DFT results

Cs2Pb2I4ClBr (space group Amm2, No. 38) by DFT-r2SCAN → avg. distance from I to its 2 NNs 3.197 Å
PdTeI2 (space group P21/m, No. 11) by r2SCAN+D3(BJ) → avg. distance from I to its 2 NNs 2.978 Å